1. monoclinic hafnium oxide, $\mathrm{F_{i}}$-$\mathrm{H_{i}}$ associate: hybrid DFT (HSE06) (remark: F_i–H_i can rearrange into a lower defect; F_i can rearrange into a lower defect) complex binding energy ($\mathrm{F_{i}}^{-}$ + $\mathrm{H_{i}}^{+}$ ⇌ ($\mathrm{F_{i}}$–$\mathrm{H_{i}}$)$^{0}$, energy cost of separating the pair) 0.70 eV, complex binding energy ($\mathrm{F_{i}}^{-}$ + $\mathrm{H_{i}}^{-}$ ⇌ ($\mathrm{F_{i}}$–$\mathrm{H_{i}}$)$^{2-}$, energy cost of separating the pair) -0.08 eV
2. zinc oxide, $\mathrm{Al_{Zn}}$-$\mathrm{F_{O}}$ associate: hybrid DFT (HSE06) complex binding energy ($\mathrm{Al_{Zn}}^{+}$ + $\mathrm{F_{O}}^{+}$ ⇌ ($\mathrm{Al_{Zn}}$–$\mathrm{F_{O}}$)$^{2+}$, energy cost of separating the pair) -0.80 eV
3. (110) CoMn$_{4}$O$_{8}$ surface (C2/m, #12), terminated by 2 O over 2 Mn: DFT (r2SCAN) workfunction 7.09 eV
4. RbPaS$_{3}$ (Pm-3m, #221), point defect $\mathrm{Pa_{i}}$: r²SCAN+rVV10 with HSE06 band edges (remark: further charges may be stable) (2+/0) thermodynamic transition level above the valence band edge 1.69 eV, (2+/0) thermodynamic transition level below the conduction band edge 0.44 eV
5. gallium arsenide, $\mathrm{O_{As}}$-$\mathrm{Se_{As}}$ associate: DFT (r2SCAN) complex binding energy ($\mathrm{O_{As}}^{+}$ + $\mathrm{Se_{As}}^{+}$ ⇌ ($\mathrm{O_{As}}$–$\mathrm{Se_{As}}$)$^{2+}$, energy cost of separating the pair) -0.15 eV
6. SrCu$_{2}$GeS$_{4}$ (P3$_{2}$21, #154), point defect $\mathrm{N_{S}}$, site 6c at 0.1 0.77 0.5: hybrid DFT (HSE06) (0/-) thermodynamic transition level above the valence band edge 0.50 eV, (0/-) thermodynamic transition level below the conduction band edge 1.89 eV
7. (112) KPdPS$_{4}$ surface (P4$_{2}$/mnm, #136), terminated by S over half a plane of P and 2 S, from the bulk band edges: hybrid DFT (HSE06) CBM depth below vacuum 3.66 eV
8. Na6Be8O11 (P-1), (10-1) surface, ending in Na over Na and O, from the bulk band edges: hybrid DFT (HSE06) CBM depth below vacuum -1.34 eV
9. (100) barium disilicate surface (C2/c, #15), terminated by half a plane of O over half a plane of SiO, half a plane of SiO, half a plane of O and O, from the bulk band edges: hybrid DFT (HSE06) valence band maximum below the vacuum level 8.52 eV
10. zinc-blende cadmium sulfide, point defect $\mathrm{Cd_{i}}$, in the growth that favours it most: r²SCAN with HSE06 band edges (remark: further charges may be stable) ΔH$_{f}$ (E$_{F}$ = E$_{VBM}$ + E$_{g}$/2) 0.60 eV
11. (110) SrLa$_{3}$MgAlO$_{8}$ surface (Amm2, #38), terminated by SrLa$_{3}$MgAlO$_{8}$ over SrLa$_{3}$MgAlO$_{8}$: DFT (r2SCAN) filled surface-state level above E$_{v}$ 0.12 eV, direction-averaged surface stress (tensile positive) 0.6 N/m
12. Ag$_{2}$CdO$_{4}$ (I4$_{1}$/a, #88), point defect $\mathrm{F_{O}}$: hybrid DFT (HSE06) (remark: further charges may be stable) (+/0) thermodynamic transition level above the valence band edge 1.54 eV, (+/0) thermodynamic transition level below the conduction band edge 0.61 eV, (0/-) thermodynamic transition level above the valence band edge 1.93 eV, (0/-) thermodynamic transition level below the conduction band edge 0.22 eV
13. Rb$_{2}$Hg$_{3}$S$_{4}$ (Ibam, #72), point defect $\mathrm{F_{S}}$: r²SCAN+rVV10 with HSE06 band edges (+/-) thermodynamic transition level above the valence band edge 1.52 eV, (+/-) thermodynamic transition level below the conduction band edge 1.21 eV
14. cubic yttrium oxide, $\mathrm{Va_{O}}$-$\mathrm{Va_{Y}}$ associate: DFT (r2SCAN) (remark: the host may rearrange around v_O–v_Y(+2)) complex binding energy ($\mathrm{Va_{O}}^{2+}$ + $\mathrm{Va_{Y}}^{0}$ ⇌ ($\mathrm{Va_{O}}$–$\mathrm{Va_{Y}}$)$^{2+}$, energy cost of separating the pair) 1.60 eV
15. (Cu$_{x}$In$_{1-x}$)$_{2}$O (x = 0.875) (Pn-3m, #224), substitutionally disordered alloy: hybrid DFT (HSE06) (remark: The cell didn't keep the structure that is given, since its atoms lie 0.33 Å (rms) from their sites and it was strained by 4%, so its values are those of a distorted form) theoretical band gap E$_{g}$ 0.74 eV
16. indium arsenide, point defect $\mathrm{Cl_{As}}$, in the growth that favours it most: r²SCAN+rVV10 with HSE06 band edges ΔH$_{f}$ (E$_{F}$ = E$_{VBM}$ + E$_{g}$/2) 0.54 eV
17. NiPt$_{3}$Se$_{8}$ (R-3m, #166): r²SCAN+rVV10 ionisation energy I of the free-standing layer 5.77 eV, E$_{vac}$ − E$_{CBM}$ (monolayer) 4.96 eV, monolayer thickness between outermost atomic centers 2.70 Å, layer strain upon isolation from the bulk -0.3 %, centre-to-centre layer separation in the crystal 5.69 Å, nearest atom-pair distance across the interlayer gap 3.67 Å
18. Au$_{3}$SnP$_{7}$ (P2$_{1}$/m, #11), point defect $\mathrm{Ge_{P}}$, site 2e at 0.26 0.25 0.71, in the growth that favours it most: r²SCAN with HSE06 band edges formation energy E$_{f}$ of the defect with charge 0 for a Fermi level at the top of the valence band 0.51 eV, formation energy E$_{f}$ of the defect with charge -1 for a Fermi level at the top of the valence band 0.53 eV
19. Mn$_{3.75}$V$_{1.25}$SiB$_{2}$ (I4/mcm, #140), substitutionally disordered alloy: DFT (r2SCAN) site-averaged size of the atomic-sphere spin moment on manganese 2.10 μB, site-averaged size of the atomic-sphere spin moment on vanadium 0.37 μB, site-averaged size of the atomic-sphere spin moment on silicon 0.10 μB, site-averaged size of the atomic-sphere spin moment on boron 0.11 μB
20. Sc2Fe3Si (P63/mmc), (0001) surface, ending in half a plane of Si over Sc: DFT (r2SCAN) E$_{surf}$ 2.18 J/m²
21. (10-11) Sc$_{4}$Zn$_{2}$InGa surface (R-3m, #166), terminated by Sc over Zn, Sc and Ga and, on the other side, terminated by In over Sc: DFT (r2SCAN) mean surface energy γ 1.49 J/m², average isotropic surface stress (positive = tensile) 1.1 N/m
22. RbVF4·2H2O (C2/c), (11-1) surface, ending in Rb over H: r²SCAN+U change in distance of the outermost Rb atoms from the slab midplane on relaxation -0.28 Å
23. Hf$_{x}$Zr$_{1-x}$Se$_{2}$ (x = 0.111) (P-3m1, #164), substitutionally disordered alloy: r²SCAN+rVV10 heat of formation -1.57 eV/atom
24. AgBi3O2(PO4)2 (P1), Sn on Bi's site, site 1a at 0.18 0.59 0.07: r²SCAN with HSE06 band edges full width at half maximum of the emission band at 300 K for electron capture at charge 0 0.66 eV